crystal & symmetry & case & method & result \\
\hline
Zr2InGa & P4/mmm & - & HISS & calculated E$_{gap}$ 0.00 eV \\
Au1 Cu5 & C2/m & in the unit cell of Cu$_{5}$In & PBEsol & density of electronic states g(E) within roughly 0.2 eV on either side of the Fermi level 0.302 states/eV per atom \\